Simulation summary

- Ca3YHf2As6 in C2/m, (010) surface, 5.9 Å film: HSE06 near-Fermi-level density of states (DOS, window half-width ≈ 0.2 eV) 0.282 states/eV per atom
- intermetallic Ba3Al2Sn2, (100) film, roughly 11 Å in thickness, outermost Al sites occupied by Cd: rev-vdW-DF2 near-Fermi-level density of states (DOS, window half-width ≈ 0.2 eV) 0.792 states/eV per atom
- Au2ZnAl2 in Pmmn, (100) surface, 10.7 Å film: HSE06 near-Fermi-level density of states (DOS, window half-width ≈ 0.2 eV) 0.240 states/eV per atom
- CmPd3, (111) film, thickness ≈ 7 Å, Pb substituted for the outermost Cm: r2SCAN (remark: doubtful) near-Fermi-level density of states (DOS, window half-width ≈ 0.2 eV) 0.412 states/eV per atom
- Ca4FeO5 in I4/m: r2SCAN (remark: doubtful: the run may have ended in a false, metastable or unconverged electronic or spin state) near-Fermi-level density of states (DOS, window half-width ≈ 0.2 eV) 0.359 states/eV per atom, spin polarisation near the Fermi level -100 %
- monoclinic tantalum telluride Ta2Te3 in C2/m, no. 12, sheet, 2L: PBEsol near-Fermi-level density of states (DOS, window half-width ≈ 0.2 eV) 0.408 states/eV per atom
- cubic PoSe3(001) surface in Im-3m, no. 229, film 14.7 angstroms in thickness: r2SCAN near-Fermi-level density of states (DOS, window half-width ≈ 0.2 eV) 0.563 states/eV per atom
- rhombohedral intermetallic LaRu2NiGa4(10-10) surface in R-3m, no. 166, film 6.0 angstroms in thickness: PBEsol near-Fermi-level density of states (DOS, window half-width ≈ 0.2 eV) 0.703 states/eV per atom
- tetragonal intermetallic HfTa4Nb5(110) surface in P4/mmm, no. 123, film 9.3 angstroms in thickness: r2SCAN+SOC (remark: doubtful) near-Fermi-level density of states (DOS, window half-width ≈ 0.2 eV) 1.380 states/eV per atom
- orthorhombic intermetallic Ba3Pd2Ga2 in Immm, no. 71: vdW-DF-cx near-Fermi-level density of states (DOS, window half-width ≈ 0.2 eV) 0.596 states/eV per atom
- intermetallic SrTl, (110) film, ~8 Å thick: PBEsol near-Fermi-level density of states (DOS, window half-width ≈ 0.2 eV) 0.874 states/eV per atom
- rhombohedral intermetallic MgZr3Rh4(11-20) surface in R-3m, no. 166, film 11.4 angstroms in thickness: r2SCAN+D3(BJ)-ATM near-Fermi-level density of states (DOS, window half-width ≈ 0.2 eV) 0.495 states/eV per atom
- tetragonal intermetallic LaHfRh2(110) surface in P4/mmm, no. 123, film 4.6 angstroms in thickness: r2SCAN (remark: doubtful) near-Fermi-level density of states (DOS, window half-width ≈ 0.2 eV) 0.641 states/eV per atom
- tetragonal hafnium nickel silicide HfNiSi2(100) surface in P4/nmm, no. 129, film 11.0 angstroms in thickness: r2SCAN near-Fermi-level density of states (DOS, window half-width ≈ 0.2 eV) 0.510 states/eV per atom
- monoclinic Hf3C2O(100) surface in C2/m, no. 12, film 9.7 angstroms in thickness: r2SCAN near-Fermi-level density of states (DOS, window half-width ≈ 0.2 eV) 0.488 states/eV per atom
- NbPt2Pd6 in C2/m: HSE12s near-Fermi-level density of states (DOS, window half-width ≈ 0.2 eV) 0.527 states/eV per atom
- tetragonal intermetallic RuZn4(110) surface in I4/m, no. 87, film 13.2 angstroms in thickness: r2SCAN near-Fermi-level density of states (DOS, window half-width ≈ 0.2 eV) 0.310 states/eV per atom
- intermetallic TiNbNi2Zn2, (10-10) film, roughly 15 Å in thickness, outermost Ni sites occupied by Pt: SG4 near-Fermi-level density of states (DOS, window half-width ≈ 0.2 eV) 0.704 states/eV per atom
- monoclinic intermetallic Au6In2Sn(010) surface in C2/m, no. 12, film 8.0 angstroms in thickness: r2SCAN (remark: doubtful) near-Fermi-level density of states (DOS, window half-width ≈ 0.2 eV) 0.307 states/eV per atom
- MgZrAl in P-62m, (10-10) surface, 13.6 Å film: r2SCAN+rVV10 near-Fermi-level density of states (DOS, window half-width ≈ 0.2 eV) 0.768 states/eV per atom
- wolframite-type iron(II) molybdate(110) surface, film 3.6 angstroms in thickness: optB86b-vdW+SOC near-Fermi-level density of states (DOS, window half-width ≈ 0.2 eV) 0.471 states/eV per atom, largest atomic spin magnetic moment 3.439 μ_B, max. abs. orbital moment on a single atom 0.112 μ_B
- cubic intermetallic Ta2MoFe(110) surface in Fm-3m, no. 225, film 4.4 angstroms in thickness: LDA near-Fermi-level density of states (DOS, window half-width ≈ 0.2 eV) 1.060 states/eV per atom
- tetragonal intermetallic Cr4Al(110) surface in I4/m, no. 87, film 18.1 angstroms in thickness: HSE06 near-Fermi-level density of states (DOS, window half-width ≈ 0.2 eV) 0.380 states/eV per atom
- Ag8P in I4/mmm, (100) surface, 8.6 Å film: r2SCAN near-Fermi-level density of states (DOS, window half-width ≈ 0.2 eV) 0.273 states/eV per atom
- Ta4Ga2C, (100) film, about 7 Å thick (on the ordered crystal's own axes), with Zr for the outermost Ta: HSE06 near-Fermi-level density of states (DOS, window half-width ≈ 0.2 eV) 0.444 states/eV per atom
- monoclinic AgGeSeS2 in C2/m, no. 12, sheet, 1-layer slab: rVV10 near-Fermi-level density of states (DOS, window half-width ≈ 0.2 eV) 0.599 states/eV per atom
- titanium trialuminide (TiAl3), (111) film, roughly 11 Å in thickness, outermost Al sites occupied by Ir: HSE06 near-Fermi-level density of states (DOS, window half-width ≈ 0.2 eV) 0.484 states/eV per atom
- tetragonal intermetallic ScCr2Ga4(101) surface in I4/mmm, no. 139, film 7.8 angstroms in thickness: PBEsol (remark: doubtful) near-Fermi-level density of states (DOS, window half-width ≈ 0.2 eV) 0.683 states/eV per atom, spin polarisation near the Fermi level -9.09 %, largest atomic spin magnetic moment 1.133 μ_B
- Ti4Mo3 in C2/m, (001) surface, 10.4 Å film: r2SCAN+SOC near-Fermi-level density of states (DOS, window half-width ≈ 0.2 eV) 1.087 states/eV per atom
- tetragonal barium palladium indium germanide BaPd2InGe(100) surface in P4/nmm, no. 129, film 9.0 angstroms in thickness: r2SCAN (remark: doubtful) near-Fermi-level density of states (DOS, window half-width ≈ 0.2 eV) 0.706 states/eV per atom
- orthorhombic intermetallic MoCoNi2(001) surface in Cmcm, no. 63, film 6.2 angstroms in thickness: r2SCAN+rVV10 near-Fermi-level density of states (DOS, window half-width ≈ 0.2 eV) 0.793 states/eV per atom
- intermetallic RuRh4Pt4, (100) film, around 8 Å in thickness, indices relative to the ordered structure's axes, outermost Pt exchanged for Ni: r2SCAN near-Fermi-level density of states (DOS, window half-width ≈ 0.2 eV) 1.473 states/eV per atom